Calculated properties

Q: What does r2SCAN+D3(BJ)-ATM give for Mo3Nb (space group Fm-3m, #225)?
A: The mean density of states in a window of roughly ±0.2 eV centred on E_F is 0.505 states/eV per atom and the mean Fermi speed is 7.105 10⁵ m/s.

Q: What does r2SCAN+D4 give for MgCu2Zn4 (space group I4/mmm)?
A: The mean density of states in a window of roughly ±0.2 eV centred on E_F is 0.293 states/eV per atom.

Task: estimate the optB88-vdW result for a (100) film of SrIrNiSb2 (about 11 Å thick (on the ordered crystal's own axes), with Rh for the outermost Ir).
Answer: mean density of states in a window of roughly ±0.2 eV centred on E_F 0.657 states/eV per atom

Q: What does hybrid DFT (HSE06) give for a (100) surface slab of Bi2AuSr (about 7 Å thick, orientation given in the ordered crystal's axes, with europium in place of the outermost strontium) (remark: doubtful)?
A: The mean density of states in a window of roughly ±0.2 eV centred on E_F is 0.476 states/eV per atom.

Task: estimate the DFT (r2SCAN) result for a (100) surface slab of Cu3Pd (ca. 7 Å thick, outermost copper exchanged for cadmium).
Answer: mean density of states in a window of roughly ±0.2 eV centred on E_F 0.372 states/eV per atom

Task: estimate the hybrid DFT (HSE06) result for PdSc6Si2 (space group P-62m, #189).
Answer: mean density of states in a window of roughly ±0.2 eV centred on E_F 0.960 states/eV per atom

Q: What does HISS give for Ag5Au3 (space group I-4m2, #119)?
A: The mean density of states in a window of roughly ±0.2 eV centred on E_F is 0.196 states/eV per atom.

Q: What does DFT (r2SCAN) give for a (100) surface slab of Zn8Ir (≈8-Å-thick layer, film plane {110} in the underlying cubic frame, outermost Zn exchanged for Hg)?
A: The mean density of states in a window of roughly ±0.2 eV centred on E_F is 0.346 states/eV per atom.

Q: What does BLYP give for the (101) surface of Sc8InS4 (space group I4/m) (6.9 Å film)?
A: The mean density of states in a window of roughly ±0.2 eV centred on E_F is 0.908 states/eV per atom.

Task: estimate the DFT (LDA) result for a (110)-oriented surface of GaLa3O (space group P4/mmm, #123) (thickness t = 10.7 Å).
Answer: mean density of states in a window of roughly ±0.2 eV centred on E_F 0.990 states/eV per atom

Task: estimate the DFT (r2SCAN) result for a (111)-oriented surface of Rh3Cr (space group Pm-3m, #221) (thickness t = 6.5 Å).
Answer: mean density of states in a window of roughly ±0.2 eV centred on E_F 1.206 states/eV per atom, spin polarization around the Fermi energy 20.29 % and largest on-site spin moment 3.342 Bohr magnetons

Q: What does BEEF-vdW give for the (11-20) surface of Ba2AuSi (space group R3m) (8.9 Å film)?
A: The mean density of states in a window of roughly ±0.2 eV centred on E_F is 0.685 states/eV per atom.

Q: What does DFT (PBEsol) give for a (100)-oriented surface of BiZrY (space group I4/mmm, #139) (thickness t = 8.5 Å)?
A: The mean density of states in a window of roughly ±0.2 eV centred on E_F is 1.388 states/eV per atom.

Task: estimate the hybrid DFT (HSE06) result for a (100)-oriented surface of GaAg2SrS4 (space group I-42m, #121) (thickness t = 6.7 Å).
Answer: mean density of states in a window of roughly ±0.2 eV centred on E_F 0.382 states/eV per atom

Task: estimate the SOGGA result for NbCaB4 (space group P6/mmm, #191).
Answer: mean density of states in a window of roughly ±0.2 eV centred on E_F 0.312 states/eV per atom

Q: What does DFT (LDA) give for the (110) surface of Zr2NbCN2 (space group I4/mmm) (9.0 Å film)?
A: The mean density of states in a window of roughly ±0.2 eV centred on E_F is 0.382 states/eV per atom.

Task: estimate the vdW-DF-C09 result for IrNiSn4 (space group P4/mmm).
Answer: mean density of states in a window of roughly ±0.2 eV centred on E_F 0.346 states/eV per atom

Task: estimate the HSEsol result for the (111) surface of Nb (space group Fd-3m) (15.4 Å film) (remark: doubtful).
Answer: mean density of states in a window of roughly ±0.2 eV centred on E_F 0.615 states/eV per atom

Q: What does r2SCAN+rVV10 give for Co5NbSc4 (space group P4/mmm, #123)?
A: The mean density of states in a window of roughly ±0.2 eV centred on E_F is 0.445 states/eV per atom, the spin polarization around the Fermi energy is 51.43 % and the largest on-site spin moment is 1.334 Bohr magnetons.

Q: What does DFT (LDA) give for Ni2BaGe (space group R-3m, #166)?
A: The mean density of states in a window of roughly ±0.2 eV centred on E_F is 0.799 states/eV per atom and the mean Fermi speed is 3.802 10⁵ m/s.

Q: What does OFR2 give for WTaN (space group P4/nmm, #129)?
A: The mean density of states in a window of roughly ±0.2 eV centred on E_F is 0.261 states/eV per atom.

Task: estimate the MS0 result for ZrV2Te6 (space group C2/m).
Answer: mean density of states in a window of roughly ±0.2 eV centred on E_F 0.396 states/eV per atom, spin polarization around the Fermi energy 29.48 % and largest on-site spin moment 1.713 Bohr magnetons

Q: What does hybrid DFT (HSE06) give for Pd2PrSi2 (space group I4/mmm, #139) (remark: not the ground state)?
A: The mean density of states in a window of roughly ±0.2 eV centred on E_F is 0.397 states/eV per atom, the spin polarization around the Fermi energy is -5.77 % and the largest on-site spin moment is 2.001 Bohr magnetons.

Q: What does DFT (r2SCAN) give for the (0001) surface of Ru4Rh3 (space group P63/m) (8.5 Å film)?
A: The mean density of states in a window of roughly ±0.2 eV centred on E_F is 1.290 states/eV per atom.